compound & space group & method & bulk modulus B [GPa] & measured \\
\hline
rock-salt LaSe & Fm-3m & DFT-PBEsol & 78 & bulk modulus = 74 GPa \\
calcium gadolinium oxide CaGd$_{4}$O$_{7}$ & P$\bar{1}$ & DFT-r2SCAN & 132 & - \\
dysprosium cobalt iodide Dy$_{2}$Co$_{2}$I & P6$_{3}$/mmc & DFT-r2SCAN & 61 & - \\
Cs-Hg compound CsHg & P$\bar{1}$ & r2SCAN+rVV10 & 9 & - \\
AlCrO3 & P21/m & DFT-r2SCAN & 161 & - \\
scandium zirconium nitride Sc$_{8}$ZrN$_{6}$ & R$\bar{3}$ & DFT-r2SCAN & 133 & - \\
Ti5N2 & C2/c & DFT (LDA) & 194 & - \\
iron aluminum silicide Fe$_{2}$Al$_{3}$Si$_{3}$ & P2$_{1}$/c & DFT-r2SCAN & 156 & - \\
potassium superoxide & Immm & DFT-r2SCAN & 28 & - \\
platinum silver germanide Pt$_{9}$Ag$_{17}$Ge & R3m & DFT-r2SCAN & 142 & - \\
Sc$_{3}$AsTe$_{3}$ & P2$_{1}$/m & r2SCAN+rVV10 & 51 & - \\
Ti16Fe15As & Fm-3m & DFT-r2SCAN & 90 & - \\
Ho$_{2}$PSe & Pmmn & DFT-r2SCAN & 90 & - \\
L21 SnMnRu$_{2}$ & - & DFT-r2SCAN & 204 & - \\
La-Sn compound La$_{3}$Sn & Pm$\bar{3}$m & DFT-r2SCAN & 41 & - \\
scandium ruthenium silicide ScRuSi & P$\bar{6}$2m & r2SCAN+rVV10 & 173 & - \\
GdRh3B2 & P6/mmm & r2SCAN+rVV10 & 225 & - \\
calcium chromium molybdenum oxide Ca$_{16}$Cr$_{15}$MoO$_{48}$ & P$\bar{1}$ & r2SCAN+U & 191 & - \\
Ta-W compound Ta$_{5}$W$_{2}$ & R$\bar{3}$m & r2SCAN+rVV10 & 234 & - \\
sodium zirconium fluoride Na$_{5}$Zr$_{2}$F$_{13}$ & C2/m & r2SCAN+rVV10 & 55 & - \\
Y$_{4}$N$_{2}$Se$_{2}$S & C2/m & DFT-r2SCAN & 77 & - \\
La-Pd-Cu compound La$_{3}$Pd$_{2}$Cu$_{3}$ & P$\bar{6}$2m & DFT-r2SCAN & 69 & - \\
BaYFe2O5 & Pmma & r2SCAN+U & 141 & - \\
BaHf7AsO16 & P1 & DFT-r2SCAN & 170 & - \\